At the r²SCAN level, F on O's site in amorphous InGaZnO4 (at an O site originally bonded to Ga at 1.82 Å, Zn at 2.01 Å, In at 2.11 Å) (remark: a learned potential made the glass; not checked against measurements; one site in one model; includes a lasting rearrangement of the glass) shows a Fermi level, counted upwards from the conduction band minimum, at which the ion takes two electrons and parts into a neutral O vacancy and a distant ion (charge +1) of 0.55 eV.
At the HISS level, amorphous indium zinc oxide (2:1 In:Zn) with one O replaced by F (site: O, original first shell: 3 In at 2.09/2.22/2.25 Å + 1 Zn at 2.47 Å) (remark: a learned potential made the glass; not checked against measurements; one site in one model; includes a lasting rearrangement of the glass) shows a Fermi level, counted upwards from the conduction band minimum, at which the ion takes two electrons and parts into a neutral O vacancy and a distant ion (charge +1) of 0.23 eV.
At the HSE06 level, the F_O defect in a-In-Ga-Zn-O with a cation ratio of In:Ga:Zn = 1:2:1 (O site with Ga–O = 1.85 Å, Zn–O = 1.94 Å and In–O = 2.27 Å before defect formation) (remark: a learned potential made the glass; not checked against measurements; one site in one model) shows a Fermi level, counted upwards from the conduction band minimum, at which the ion takes two electrons and parts into a neutral O vacancy and a distant ion (charge +1) of 0.45 eV.